formula & space group & case & theory & remark & result \\
\hline
Sc2O2S & P63/mmc & holes & r2SCAN with spin–orbit coupling & - & Seebeck coefficient at 600 K (doping 1e+18 per cm³) 677 μV/K; Seebeck coefficient at 600 K (doping 1e+19 per cm³) 479 μV/K; Seebeck coefficient at 600 K (doping 1e+20 per cm³) 285 μV/K; Seebeck coefficient at 600 K (doping 1e+21 per cm³) 108 μV/K \\
CdZn3Se4 & P-43m & holes & HSE06 with spin–orbit coupling & - & Seebeck coefficient at 900 K (doping 1e+18 per cm³) 675 μV/K; Seebeck coefficient at 900 K (doping 1e+19 per cm³) 477 μV/K; Seebeck coefficient at 900 K (doping 1e+20 per cm³) 285 μV/K; Seebeck coefficient at 900 K (doping 1e+21 per cm³) 130 μV/K \\
monoclinic RbTaO3 & C2/m & electrons & HSE06 with spin–orbit coupling & - & Seebeck coefficient at 300 K (doping 1e+18 per cm³) -646 μV/K; Seebeck coefficient at 300 K (doping 1e+19 per cm³) -448 μV/K; Seebeck coefficient at 300 K (doping 1e+20 per cm³) -252 μV/K; Seebeck coefficient at 300 K (doping 1e+21 per cm³) -66 μV/K \\
Sr$_3$Zn$_2$P$_4$ & C2/m & at 300 K & r²SCAN & - & lattice thermal conductivity (a) 3.1 W/(m K); lattice thermal conductivity (b) 4.0 W/(m K); lattice thermal conductivity (c) 2.8 W/(m K) \\
YScO$_3$ & Ibca & hole carriers & HSE06 with spin–orbit coupling & - & highest power factor over relaxation time (300 K) 12 ×10¹⁰ W/(m K² s); highest power factor over relaxation time (600 K) 15 ×10¹⁰ W/(m K² s); highest power factor over relaxation time (900 K) 17 ×10¹⁰ W/(m K² s) \\
chalcopyrite CuGaS$_2$ & - & - & r2SCAN with spin–orbit coupling & - & undoped carriers of each sign (900 K) 2e+16 per cm³ \\
Mg2SnSiN4 & I-42m & holes & HSE06 with spin–orbit coupling & - & Seebeck coefficient at 600 K (doping 1e+18 per cm³) 692 μV/K; Seebeck coefficient at 600 K (doping 1e+19 per cm³) 494 μV/K; Seebeck coefficient at 600 K (doping 1e+20 per cm³) 296 μV/K; Seebeck coefficient at 600 K (doping 1e+21 per cm³) 106 μV/K \\
NiAu$_2$GeO$_4$ & P2/m & at 300 K & r2SCAN+U & - & cubic forces at classical thermal displacements percent of harmonic 16; four phonon percent of heat carrying phonons scattering 14; tunnelling percent of conductivity 1 \\
GeSb$_2$Te$_4$ & Pbam & free carriers (electrons) & r2SCAN with spin–orbit coupling & The undoped crystal's own electrons and holes change the coefficient by 10 μV/K or more up to 10¹⁸ per cm³ at 300 K, up to 10¹⁹ at 600 K and up to 10²⁰ at 900 K, and the second set's often at heavier doping and lower temperature too. Those values hang on the gap, and on giving electrons and holes the same relaxation time. r2SCAN usually makes a gap too narrow. HSE06 gives these bands a gap of 0.38 eV & Seebeck coefficient at 600 K (doping 1e+18 per cm³) -29 μV/K; Seebeck coefficient at 600 K (doping 1e+19 per cm³) -116 μV/K; Seebeck coefficient at 600 K (doping 1e+20 per cm³) -167 μV/K; Seebeck coefficient at 600 K (doping 1e+21 per cm³) -70 μV/K \\
wolframite-type NiMoO$_4$ & - & at 300 K & r2SCAN+U & - & lattice thermal conductivity 8.6 W/(m K); isotopically pure lattice thermal conductivity 8.8 W/(m K); lattice thermal conductivity in 100 nm grains 6.2 W/(m K); lattice thermal diffusivity 3.0 mm²/s; isochoric heat capacity 2.88 MJ/(m³ K); heat capacity weighted anharmonic linewidth percent of frequency 1.9 \\
Cd$_2$GeP$_4$ & Pnma & at 600 K & r²SCAN & - & lattice thermal conductivity within one 100 nm grain (a) 0.88 W/(m K); lattice thermal conductivity within one 100 nm grain (b) 2.4 W/(m K); lattice thermal conductivity within one 100 nm grain (c) 1.2 W/(m K) \\
C14 LuMg2 & P63/mmc & - & r²SCAN & - & highest phonon energy 43 meV \\